r2SCAN run on Ni3Be2Zn (P4/mmm) finished: net magnetic moment = 0.00 μB per atom
HSE06+D3 run on InTeCl (No. 62) finished: net magnetic moment = 0.00 μB per atom
r2SCAN run on Li2MgSiS4 (No. 121) finished: net magnetic moment = 0.00 μB per atom
r2SCAN run on Th2ScGa6 (No. 191) finished: net magnetic moment = 0.00 μB per atom
r2SCAN run on RhSi2P2 (No. 14) finished: net magnetic moment = 0.00 μB per atom
r2SCAN+rVV10 run on MgIn2Se4 (No. 74) finished: net magnetic moment = 0.00 μB per atom
r2SCAN run on ScRhTe (F-43m) finished: net magnetic moment = 0.00 μB per atom
r2SCAN run on Ge(TeO3)2 (No. 4) finished: net magnetic moment = 0.00 μB per atom
r2SCAN run on Hf4CN3 (No. 166) finished: net magnetic moment = 0.00 μB per atom
r2SCAN run on Pt2ZrIn (No. 225) finished: net magnetic moment = 0.00 μB per atom
PBEsol run on CaCu2Al2 (No. 139) finished: net magnetic moment = 0.00 μB per atom
r2SCAN+rVV10 run on Li2Al (No. 63) finished: net magnetic moment = 0.00 μB per atom